Computed values

Within HISS, Ru in an interstitial position (Ru$_{i}$) in monoclinic hafnia (total magnetization (μB): 2 for q = +4, 1 for q = +3) (remark: an unsure charge correction) is found to have a total mass-weighted distortion ΔQ (+4/+3) of 2.21 amu^½ Å and a max. atomic displacement, +4/+3 of 0.12 angstrom.

An O atom (of a hydroxyl; neighbours Ga at 1.87 Å (which has 4 O), In at 2.22 Å (6 O); H at 0.980 Å; 0.98 Å from the defect) at interstitial H (charge +1; as a hydroxyl; nearest metals Ga at 2.4 Å, In at 2.7 Å, Ga at 2.8 Å, Zn at 2.9 Å and Ga at 2.9 Å) in low-density amorphous InGaZnO$_4$ (5.53 g/cm³) (1 eV smearing, energy calibration from the experimental ZnO peak position) was studied in LAK with a full core hole on r2SCAN geometries (remark: such values missed their lab check; a learned potential made the glass), where its oxygen K-edge XAS onset (0.25 Mb cross-section threshold) equals 534.12 eV, its O K-edge XAS centroid (528–548 eV) equals 539.40 eV and its O K-edge XAS peak position (only peak) equals 537.5 eV.

Within r2SCAN+rVV10, wurtzite GaN with Sc on 25% of the cation sites ((0001) film at -3% biaxial strain, one quasi-random Ga36Sc12N48 cell) (remark: not checked against measurements) is found to have a low-frequency dielectric constant for E ⊥ c, clamped cell of 9.91 and a clamped static relative permittivity along the c axis of 11.34.

Within r2SCAN+rVV10, the reaction Si-OH + HF → Si-F + H2O of one molecule with one Si-OH bond in a-SiO$_2$ with OH:Si = 1:6 (Si$_{36}$O$_{75}$H$_6$ cell) (at one 1.61 Å bond picked as typical, with the attacked Si bonded to 4 O, and the leaving O to 1 H and 1 Si at an angle of 127° to the bond, with the molecule beside it, before it reacts) (remark: the glass is a bond-switching model) is found to have an internuclear distance r between the attacked silicon and the leaving oxygen of 1.64 angstrom, a distance of the molecule's fluorine atom from the attacked silicon atom of 3.66 angstrom, an internuclear distance r from the transferred H to the F of the attacking molecule of 0.96 angstrom and a separation between the departing oxygen and the hydrogen being transferred of 1.63 angstrom.